Crystal & Symmetry & Method & Cell volume per atom [Å³/atom] \\
\hline
Fe₄Tb₅Sb₄ & R3m, #160 & PBE & 22.6 \\